Computed values

## Mg5ZnAl4N8 in P1, no. 1
PET-OMAD-S+D3(BJ) (machine-learned potential) results
remark: doubtful: the cell and its end members may not have kept one structure
enthalpy of mixing ΔH_mix from the C2/c end members Mg3Al2N4 and Zn3Al2N4: 7.856 meV per atom

## MgZn5Al4N8 in C2, no. 5
PBE+D3 results
remark: doubtful: it includes the strain energy of another functional's geometry
enthalpy of mixing ΔH_mix from the C2/c end members Mg3Al2N4 and Zn3Al2N4: 18.97 meV per atom